DFT-PBE gives tetragonal NaLaZr2O6 in No. 121 ((001) plane strained biaxially by +2%) a strain energy Es of 8.639 meV/atom and a direction-averaged in-plane stress σip (positive for tension) of 5.086 GPa.

DFT-PBEsol gives orthorhombic InGaAsSb in No. 25 ((001) plane strained biaxially by +3%) a strain energy Es of 11.22 meV/atom and a direction-averaged in-plane stress σip (positive for tension) of 2.051 GPa.

PET-OMat-S (machine-learned potential) gives PdNiSi2 in P21/m (+3% biaxial strain in the (001) plane) a strain energy Es of 13.82 meV/atom and a direction-averaged in-plane stress σip (positive for tension) of 5.280 GPa.

DFT-PBEsol gives tetragonal BaSrTi2O6 in No. 99 ((001) plane strained biaxially by +1.5%) a strain energy Es of 5.276 meV/atom and a direction-averaged in-plane stress σip (positive for tension) of 4.765 GPa.

PET-OMat-S+D3(BJ) (machine-learned potential) gives Hf3ZrO8 in Pmm2 (-1.5% biaxial strain in the (010) plane) a strain energy Es of 4.779 meV/atom and a direction-averaged in-plane stress σip (positive for tension) of -4.715 GPa.

MACE-MPA-0 (machine-learned potential) predicts that alpha-NiS ((0001) plane strained biaxially by +2.4%) has a strain energy Es of 9.288 meV/atom and a direction-averaged in-plane stress σip (positive for tension) of 4.514 GPa.

SevenNet-0 (machine-learned potential) gives cubic spinel AgIn5S8 in No. 216 ((001) plane strained biaxially by -1%) a strain energy Es of 0.440 meV/atom and a direction-averaged in-plane stress σip (positive for tension) of -0.298 GPa.

MACE-MPA-0 (machine-learned potential) gives trigonal MgCdZnO3 in No. 156 ((0001) plane strained biaxially by -0.5%) a strain energy Es of 0.310 meV/atom and a direction-averaged in-plane stress σip (positive for tension) of -0.725 GPa.